Computed values

Ni₃Sn₂Sb₂ in C2/m, (100)-plane biaxial strain: -2%; PBEsol; distance from Sb to its farthest first-shell neighbor 2.777 Å; strain perpendicular to the (100) plane 2.300 %
ordered In₀.₅Ga₀.₅As₀.₅Sb₀.₅ in Pmm2, (100)-plane biaxial strain: -1.6%; PBEsol; distance from Sb to its farthest first-shell neighbor 2.761 Å; strain perpendicular to the (100) plane 1.178 %
Ga4P2AsSb in Amm2, -1.5% uniaxial strain along [100]; r²SCAN; distance from Sb to its farthest first-shell neighbor 2.572 Å; average lateral strain 0.320 %
Ga3Al3As5Sb in Cm, -1% biaxial strain in the (001) plane; r²SCAN; distance from Sb to its farthest first-shell neighbor 2.594 Å; strain perpendicular to the (001) plane 0.474 %
As₃Sb in Pm, uniaxial [001] strain of -0.8%; PBEsol; distance from Sb to its farthest first-shell neighbor 3.034 Å; average lateral strain 0.087 %
ordered GaSb₀.₇₅As₀.₂₅ in Cm, (001)-plane biaxial strain: +2%; PBE; distance from Sb to its farthest first-shell neighbor 2.735 Å; strain perpendicular to the (001) plane -1.426 %
BiSb₃Se₂Te₄ in Cm, uniaxial [010] strain of +2.25%; PBE+D3(BJ); distance from Sb to its farthest first-shell neighbor 3.129 Å; average lateral strain -0.754 %
cadmium antimonide in Pbca, (001)-plane biaxial strain: +0.5%; PBE; distance from Sb to its farthest first-shell neighbor 3.189 Å; strain perpendicular to the (001) plane -0.392 %
ordered Sn₀.₅Ge₀.₅Sb₂Te₄ in C2/m, (100)-plane biaxial strain: +1%; rev-vdW-DF2; distance from Sb to its farthest first-shell neighbor 3.256 Å; strain perpendicular to the (100) plane -1.103 %
Zr₆AlSb in C2/m, (001)-plane biaxial strain: +2%; PBEsol; distance from Sb to its farthest first-shell neighbor 3.217 Å; strain perpendicular to the (001) plane -2.342 %
ordered In₀.₇₅Ga₀.₂₅Sb in Cm, (001)-plane biaxial strain: -1.5%; PBE; distance from Sb to its farthest first-shell neighbor 2.893 Å; strain perpendicular to the (001) plane 1.302 %
HfWSbP in Imm2, (001)-plane biaxial strain: +1.2%; PBE; distance from Sb to its farthest first-shell neighbor 2.895 Å; strain perpendicular to the (001) plane -1.260 %
InAlPSb in Pmm2; PBE; distance from Sb to its farthest first-shell neighbor 2.789 Å
Ag3Sb in Pmm2, +0.8% uniaxial strain along [100]; r²SCAN; distance from Sb to its farthest first-shell neighbor 3.215 Å; average lateral strain -0.317 %
Bi₃SbTe₆ in Pm, (001)-plane biaxial strain: +4.5%; PBE+D3(BJ); distance from Sb to its farthest first-shell neighbor 3.266 Å; strain perpendicular to the (001) plane -5.101 %
Al₂B₂N₃Sb in Amm2, under 8 GPa pressure; PBE; distance from Sb to its farthest first-shell neighbor 2.892 Å; ΔV/V -9.133 %